Simulation summary

Calculations on Li2AgO2 (P-4m2) with r2SCAN yield a net magnetic moment of 0.00 μB per atom. With r2SCAN, we obtain for K2Ca3Cu2O10C2 (No. 64) a net magnetic moment of 0.00 μB per atom.